DFT results

YAu2In (11-20) surface (#194), t_film = 9.4 Å by DFT-LDA => density of electronic states g(E) within roughly 0.2 eV on either side of the Fermi level 0.650 states/eV per atom
Pt4B (R-3m), (0001) surface, 5.3 Å film by vdW-DF3-opt2 (remark: doubtful) => density of electronic states g(E) within roughly 0.2 eV on either side of the Fermi level 0.873 states/eV per atom
AgCu6 (Immm), (010) surface, 3.5 Å film by HSE06 hybrid DFT (remark: doubtful) => density of electronic states g(E) within roughly 0.2 eV on either side of the Fermi level 0.339 states/eV per atom
Sc5GeS4 (110) surface (#87), t_film = 11.7 Å by WC => density of electronic states g(E) within roughly 0.2 eV on either side of the Fermi level 0.516 states/eV per atom
AuPd2InSn2 (10-10) surface (#164), t_film = 4.0 Å by HSE06 hybrid DFT => density of electronic states g(E) within roughly 0.2 eV on either side of the Fermi level 0.441 states/eV per atom
FePt2 (#189) by HSE06 hybrid DFT => density of electronic states g(E) within roughly 0.2 eV on either side of the Fermi level 0.424 states/eV per atom, spin polarization near the Fermi level -52.65 %, maximum spin magnetic moment on a single atom 3.644 μB
Mn2Fe3Pd3Ni2 (P4mm), (110) surface, 3.8 Å film by HSE06 hybrid DFT (remark: not the ground state) => density of electronic states g(E) within roughly 0.2 eV on either side of the Fermi level 0.279 states/eV per atom, spin polarization near the Fermi level -40.53 %, maximum spin magnetic moment on a single atom 4.518 μB
SrMnSi, (100) film, about 10 Å thick (on the ordered crystal's own axes), with Ca for the outermost Sr by r2SCAN meta-GGA => density of electronic states g(E) within roughly 0.2 eV on either side of the Fermi level 0.472 states/eV per atom, spin polarization near the Fermi level -11.43 %, maximum spin magnetic moment on a single atom 2.932 μB